First-principles data

crystal  symmetry  theory  result
Y3GeO2  Immm  r²SCAN  magnitude of e²qQ/h at the O site 1.04 MHz; maximum oxygen nuclear quadrupole resonance (NQR) frequency 0.296 MHz
holmium orthovanadate (HoVO4)  I41/amd  r²SCAN  magnitude of e²qQ/h at the O site 1.20 MHz; maximum oxygen nuclear quadrupole resonance (NQR) frequency 0.330 MHz
RbBa2MnCl8  P-1  r2SCAN+U+rVV10  magnitude of e²qQ/h at the Ba site 41.8 MHz; maximum barium nuclear quadrupole resonance (NQR) frequency 22.8 MHz; Vzz at the Mn nucleus -1.45 ×10²¹ V/m²; Mn-site field-gradient asymmetry parameter 0.19; magnitude of e²qQ/h at the Mn site 11.6 MHz; maximum manganese nuclear quadrupole resonance (NQR) frequency 3.45 MHz
KLaMnWO6  P21  r2SCAN+U  magnitude of e²qQ/h at the La site 52.5 MHz; maximum lanthanum nuclear quadrupole resonance (NQR) frequency 11.2 MHz; Vzz at the Mn nucleus -0.57 ×10²¹ V/m²; Mn-site field-gradient asymmetry parameter 0.15; magnitude of e²qQ/h at the Mn site 4.53 MHz; maximum manganese nuclear quadrupole resonance (NQR) frequency 1.35 MHz
zirconium disulfide (ZrS2)  P63/mmc  r2SCAN+rVV10  magnitude of e²qQ/h at the S site 0.085 MHz; maximum sulfur nuclear quadrupole resonance (NQR) frequency 0.043 MHz
BaMn2P2  I4/mmm  r²SCAN  magnitude of e²qQ/h at the Mn site 23.0 MHz; maximum manganese nuclear quadrupole resonance (NQR) frequency 6.90 MHz; Vzz at the P nucleus -0.71 ×10²¹ V/m²; P-site field-gradient asymmetry parameter 0.00
TiRuSi  Pnma  r²SCAN  magnitude of e²qQ/h at the Ru site 36.0 MHz; maximum ruthenium nuclear quadrupole resonance (NQR) frequency 9.73 MHz; Vzz at the Si nucleus 2.45 ×10²¹ V/m²; Si-site field-gradient asymmetry parameter 0.21
SrCuZn2Al  Imm2  r²SCAN  magnitude of e²qQ/h at the Cu site 3.85 MHz; maximum copper nuclear quadrupole resonance (NQR) frequency 1.97 MHz; Vzz at the Al nucleus -0.98 ×10²¹ V/m²; Al-site field-gradient asymmetry parameter 0.87; magnitude of e²qQ/h at the Al site 3.49 MHz; maximum aluminum nuclear quadrupole resonance (NQR) frequency 0.941 MHz